Compound	Space group	System	Theory	Remark	Result
perovskite SrTiO3 with 4 Ba for Sr in 8 formula units	-	one quasi-random cell, (110) film at +2% biaxial strain, space group Cc, pseudocubic axes a ≤ b, single domain at 0 K and fixed strain	r²SCAN+rVV10 with PBEsol's Born charges and ε∞	this method missed its lab check; for one orientation of the dopants; the cell is polar, so this may be a frozen ferroelectric's response; omits the quantum motion that keeps real SrTiO3 non-polar	lowest eigenvalue of ε(0) 31.6; median eigenvalue of the static permittivity tensor ε$_s$ 71.1; max. principal static k-value 79.4
gas-phase S⁺ formation via e⁻ + IrS → Ir + S⁺ + 2e⁻	-	-	r²SCAN-D4//ωB97X-D3(BJ)	not checked against measurements; includes a large, rough spin-orbit shift	thermochemical threshold at 0 K 14.99 eV
gaseous CFI	-	name: fluoroiodomethylene	B2GP-PLYP-D3(BJ)//ωB97X-D3(BJ)	not checked against measurements	vertical first electron affinity 1.15 eV; EA_adiab 1.63 eV; anion vertical detachment energy 2.10 eV
α-quartz SiO$_2$	No. 154	O$_\text{i}$, charge -1, spin 1/2, about C1 symmetry, nucleus: O with 2 Si at 1.60 Å, 2.73 Å from the atom with the most spin	HSE06	-	principal component of A(¹⁷O) with the smallest absolute value -4.92 MHz; ¹⁷O principal hyperfine coupling constant (middle by magnitude) -4.97 MHz; ¹⁷O HFC principal value A$_{ii}$ (greatest in magnitude) -10.2 MHz; core correction A$_{1c}$ to the ¹⁷O Fermi-contact hyperfine coupling 1.11 MHz
a Si dangling bond (backed by three O) near the interface of SiO2 on the polar faces of 4H-SiC	-	4.6 Å into the amorphous SiO2 from interface 1, the Si face, (0001), of 4H-SiC against SiO2, total charge 0, reaction: Si• + NH3 → Si-NH2 + H	LC-ωPBE	one path at one site in one model; the bonds that change differ from those named; not checked against measurements	reverse barrier 0.80 eV
diamond cubic Si	No. 227	Sn$_\text{Si}$-N$_\text{i}$ complex, charge -1, Cs symmetry, local vibrational mode: the 3rd highest of 3, mostly of atoms other than the defect's N	PBEsol at r²SCAN's lattice	-	vibrational wavenumber in the harmonic approximation using a cell with 64 sites and a single k point 540 cm-1
BN	F-43m	W on B's site	r²SCAN with HSE06 band edges	spin-orbit coupling matters here, and is left out; less sure for a partly filled d or f shell; an unsure finite-size correction; the host's gap may be too narrow	trap level E$_t$ − E$_v$ (2+/+) 1.39 eV; trap depth E$_c$ − E$_t$ (2+/+) 4.40 eV
m-HfO$_2$	-	Ru$_\text{i}$, net spin 1 μB at charge +3 and 2 μB at charge +2	HISS	the spin is unsure; this method missed its lab check	trap level E$_t$ − E$_v$ (3+/2+) 2.26 eV; trap depth E$_c$ − E$_t$ (3+/2+) 4.32 eV